Crystal; Space group; System; Theory; Theoretical energy gap between occupied and unoccupied states [eV]
HfGeO4; I41/a; Ru substituting for Hf, 25% Ru; WC; 0.047
ZnSnAsSb; Cc, monoclinic; indium at the tin position (In_Sn), sublattice concentration 1/8; optB86b-vdW; 0.000